DFT results

rhombohedral LaAlO3 (space group R-3c), Al-site Mg, total magnetic moment 1 μB for q = 0 and 0 μB for q = -1; HISS + one-dimensional multiphonon theory with HSE06 coupling (remark: from an extrapolated curve; other routes probably dominate; such values missed their lab check badly, and real capture can be far faster); σ_p(T = 300 K) for direct multiphonon capture of a hole at a defect of charge -1 3.4e-15 cm²
GaAs, complex of As-site Si and an As vacancy, total magnetic moment 0 μB for q = 0 and 1 μB for q = -1; HSE06 + one-dimensional multiphonon theory (remark: one charge is never the lowest (negative U); such values missed their lab check badly, and real capture can be far faster); electron capture cross section by direct multiphonon emission at room temperature for the defect in charge state 0 5.7e-16 cm²; electron capture cross section by direct multiphonon emission at 150 K for the defect in charge state 0 3.5e-16 cm²; electron capture cross section by direct multiphonon emission at 450 K for the defect in charge state 0 5.8e-16 cm²; nonradiative electron capture coefficient at room temperature, direct multiphonon emission, for a center initially in charge state 0 2.7e-08 cm³/s; local Arrhenius activation energy of the electron-capture cross-section σ_n at about 300 K, trap charge 0 before capture 0.01 eV
HfZrO4 (space group Pc), Hf vacancy, total magnetic moment 1 μB for q = -3 and 0 μB for q = -4; r2SCAN + one-dimensional multiphonon theory with HSE06 coupling (remark: one charge is never the lowest (negative U); the carrier changes its orbital on the way; the host also self-traps holes; from an extrapolated curve; near or past the s-wave limit, so it only shows fast capture; such values missed their lab check badly, and real capture can be far faster); σ_p(T = 300 K) for direct multiphonon capture of a hole at a defect of charge -4 4.2e-14 cm²
rutile GeO2, Ge-site Ni, total magnetic moment 1 μB for q = -1 and 2 μB for q = -2; r2SCAN + one-dimensional multiphonon theory with HSE06 coupling (remark: other routes probably dominate; such values missed their lab check badly, and real capture can be far faster); σ_p(T = 300 K) for direct multiphonon capture of a hole at a defect of charge -2 7.6e-22 cm²
wurtzite GaN (space group P63mc), B on Ga's site next to Li on Ga's site, net spin 1 μB at charge +1 and 0 μB at charge 0, in a metastable form at charge 0; DD-r2SCAN + one-dimensional multiphonon theory with HSE06 coupling (remark: the same atoms are lower as another defect; from an extrapolated curve; such values missed their lab check badly, and real capture can be far faster); σ_p(T = 300 K) for direct multiphonon capture of a hole at a defect of charge 0 4.8e-16 cm²
CuAu-type InGaAs2, Ga-site Ru, total magnetic moment 0 μB for q = +1 and 1 μB for q = 0; HSE06 + one-dimensional multiphonon theory (remark: other routes probably dominate; such values missed their lab check badly, and real capture can be far faster); electron capture cross section by direct multiphonon emission at room temperature for the defect in charge state +1 9.3e-17 cm²; electron capture cross section by direct multiphonon emission at 150 K for the defect in charge state +1 2.3e-16 cm²; electron capture cross section by direct multiphonon emission at 450 K for the defect in charge state +1 5.4e-17 cm²; nonradiative electron capture coefficient at room temperature, direct multiphonon emission, for a center initially in charge state +1 5.6e-09 cm³/s; local Arrhenius activation energy of the electron-capture cross-section σ_n at about 300 K, trap charge +1 before capture -0.03 eV
AlN, complex of Al-site Ca and an Al vacancy, spin-polarized, total moment 1 μB at charge state -1 and 2 μB at charge state -2, not the lowest-energy structure but a metastable one at charge state -2; HISS + one-dimensional multiphonon theory with HSE06 coupling (remark: the pair isn't bound at some charges; such values missed their lab check badly, and real capture can be far faster); electron capture cross section by direct multiphonon emission at room temperature for the defect in charge state -1 7e-17 cm²
β-Si3N4 (space group P63/m), complex of the H interstitial and the H interstitial, total magnetic moment 0 μB for q = +2 and 1 μB for q = +1; HISS + one-dimensional multiphonon theory with HSE06 coupling (remark: one charge is never the lowest (negative U); the pair isn't bound at some charges; one vibration describes it poorly; from an extrapolated curve; other routes probably dominate; such values missed their lab check badly, and real capture can be far faster); electron capture cross section by direct multiphonon emission at room temperature for the defect in charge state +2 5.5e-15 cm²
bixbyite In2O3 (space group Ia-3), In-site Y, 6-fold O-coordinated In site, mean distance 2.19 Å, total magnetic moment 1 μB for q = +1 and 0 μB for q = 0; DD-r2SCAN + one-dimensional multiphonon theory with HSE06 coupling (remark: other routes probably dominate; such values missed their lab check badly, and real capture can be far faster); electron capture cross section by direct multiphonon emission at room temperature for the defect in charge state +1 1.7e-23 cm²
monoclinic HfO2 (space group P21/c), vacancy of O next to a vacancy of O, on the O site with 4 Hf neighbours at a mean 2.20 Å and the O site with 4 Hf neighbours at a mean 2.20 Å, net spin 0 μB at charge 0 and 1 μB at charge -1, in a metastable form at charge 0; DD-r2SCAN + one-dimensional multiphonon theory with HSE06 coupling (remark: other routes probably dominate; such values missed their lab check badly, and real capture can be far faster); electron capture cross section by direct multiphonon emission at room temperature for the defect in charge state 0 5.3e-19 cm²
InP, In-site Rh, total magnetic moment 0 μB for q = +2 and 1 μB for q = +1; r2SCAN + one-dimensional multiphonon theory with HSE06 coupling (remark: such values missed their lab check badly, and real capture can be far faster); σ_p(T = 300 K) for direct multiphonon capture of a hole at a defect of charge +1 8.6e-16 cm²
3C-SiC (space group F-43m), Au on Si's site, net spin 3 μB at charge 0 and 2 μB at charge -1; r2SCAN + one-dimensional multiphonon theory with HSE06 coupling (remark: the spin is unsure; from an extrapolated curve; such values missed their lab check badly, and real capture can be far faster); electron capture cross section by direct multiphonon emission at room temperature for the defect in charge state 0 2.5e-15 cm²
bixbyite Y2O3, Y-site Co, 6-coordinate Y site, mean Y–O bond length 2.28 Å, spin-only moments 6 μB (charge +2) and 5 μB (charge +1), charge +1 in a higher-lying local minimum; HSE06 + one-dimensional multiphonon theory (remark: the same atoms are lower as another defect; the spin is unsure; a lower electronic state was found; the carrier changes its orbital on the way; the host also self-traps holes; from an extrapolated curve; such values missed their lab check badly, and real capture can be far faster); σ_p(T = 300 K) for direct multiphonon capture of a hole at a defect of charge +1 1.6e-19 cm²; σ_p(T = 150 K) for direct multiphonon capture of a hole at a defect of charge +1 9.1e-21 cm²; σ_p(T = 450 K) for direct multiphonon capture of a hole at a defect of charge +1 6e-19 cm²; nonradiative hole capture coefficient at room temperature, direct multiphonon emission, for a centre initially in charge state +1 1.1e-12 cm³/s; thermal activation energy of σ_p near 300 K, hole capture by the defect in charge state +1 0.09 eV
baddeleyite (ZrO2), O-site Se, 3-coordinate O site, mean O–Zr bond length 2.09 Å, spin-only moments 0 μB (charge +2) and 1 μB (charge +1), charge +2 in a higher-lying local minimum; HISS + one-dimensional multiphonon theory with HSE06 coupling (remark: it has rearranged away from the named sites; one charge is never the lowest (negative U); from an extrapolated curve; other routes probably dominate; depends on where the coupling is taken; such values missed their lab check badly, and real capture can be far faster); electron capture cross section by direct multiphonon emission at room temperature for the defect in charge state +2 3.8e-16 cm²
Si2N2O (space group Cmc21), Si-site vanadium, total magnetic moment 1 μB for q = 0 and 2 μB for q = -1; HSE06 + one-dimensional multiphonon theory (remark: other routes probably dominate; such values missed their lab check badly, and real capture can be far faster); electron capture cross section by direct multiphonon emission at room temperature for the defect in charge state 0 2.1e-24 cm²; electron capture cross section by direct multiphonon emission at 450 K for the defect in charge state 0 1e-23 cm²; nonradiative electron capture coefficient at room temperature, direct multiphonon emission, for a center initially in charge state 0 3.7e-17 cm³/s; local Arrhenius activation energy of the electron-capture cross-section σ_n at about 300 K, trap charge 0 before capture 0.07 eV; σ_p(T = 300 K) for direct multiphonon capture of a hole at a defect of charge -1 1.3e-22 cm²; σ_p(T = 150 K) for direct multiphonon capture of a hole at a defect of charge -1 7.3e-23 cm²
cuprite Cu2O, O-site Cl, spin-polarized, total moment 1 μB at charge state 0 and 0 μB at charge state -1, not the lowest-energy structure but a metastable one at charge state -1; r2SCAN + one-dimensional multiphonon theory with HSE06 coupling (remark: it has rearranged away from the named sites; one charge is never the lowest (negative U); near or past the s-wave limit, so it only shows fast capture; such values missed their lab check badly, and real capture can be far faster); electron capture cross section by direct multiphonon emission at room temperature for the defect in charge state 0 5e-14 cm²